r2SCAN+rVV10 run on Cu(O2)F (space group C222_1) finished: (ρλ)_max (worst transport axis) = 107 ×10⁻¹⁶ Ω m²
DFT-r2SCAN run on La3Au2Zn9 intermetallic (space group Immm) finished: (ρλ)_max (worst transport axis) = 25.7 ×10⁻¹⁶ Ω m²
DFT-r2SCAN run on V2IrPd (space group P4/mmm) finished: (ρλ)_max (worst transport axis) = 14.6 ×10⁻¹⁶ Ω m²
DFT-r2SCAN run on MnTa3S8 (space group P63mc) finished: (ρλ)_max (worst transport axis) = 223 ×10⁻¹⁶ Ω m², current spin polarisation P = -52 %
r2SCAN+rVV10 run on LaSnSe (lanthanum tin selenide) (space group I4/mmm) finished: (ρλ)_max (worst transport axis) = 116 ×10⁻¹⁶ Ω m²
DFT-r2SCAN run on Ag3Zn2Ga6 intermetallic (space group R-3m) finished: (ρλ)_max (worst transport axis) = 16.0 ×10⁻¹⁶ Ω m²
DFT-r2SCAN run on Li2NpZr2S6 (lithium neptunium zirconium sulfide) (space group C2/m) finished: (ρλ)_max (worst transport axis) = 85.1 ×10⁻¹⁶ Ω m²
DFT-r2SCAN run on ErNiIn (space group P-62m) finished: (ρλ)_max (worst transport axis) = 21.2 ×10⁻¹⁶ Ω m²
DFT-r2SCAN run on PdPb2 intermetallic (space group I4/mcm) finished: (ρλ)_max (worst transport axis) = 14.0 ×10⁻¹⁶ Ω m²
DFT-r2SCAN run on Y2Ir3CuSi4 (yttrium iridium copper silicide) (space group P-4m2) finished: (ρλ)_max (worst transport axis) = 40.7 ×10⁻¹⁶ Ω m²
DFT-r2SCAN run on Ta3Mn8Ga intermetallic (space group P3m1) finished: (ρλ)_max (worst transport axis) = 52.4 ×10⁻¹⁶ Ω m²
DFT-r2SCAN run on Pd4CuAl (space group C2/m) finished: (ρλ)_max (worst transport axis) = 12.8 ×10⁻¹⁶ Ω m²
DFT-r2SCAN run on Sc3Sn intermetallic (space group P6_3/mmc) finished: (ρλ)_max (worst transport axis) = 29.2 ×10⁻¹⁶ Ω m², current spin polarisation P = -24 %
DFT-r2SCAN run on Sr2Mg4AgAu3 intermetallic (space group P-4m2) finished: (ρλ)_max (worst transport axis) = 24.4 ×10⁻¹⁶ Ω m²
DFT-r2SCAN run on ScPtAs (scandium platinum arsenide) (space group P-62m) finished: (ρλ)_max (worst transport axis) = 170 ×10⁻¹⁶ Ω m²
DFT-r2SCAN run on Sr8AgGa2 intermetallic (space group Cm) finished: (ρλ)_max (worst transport axis) = 72.4 ×10⁻¹⁶ Ω m², current spin polarisation P = 43 %